Calculated properties

Task: estimate the DFT-r2SCAN result for N at the Σ3 (110) twist grain boundary in bcc Mo (one solute atom per 0.84 nm²) (remark: this method missed its lab check).
Answer: ΔE_seg for the lowest-energy segregation site, bulk Mo interstitial reference (negative = attractive) -1.38 eV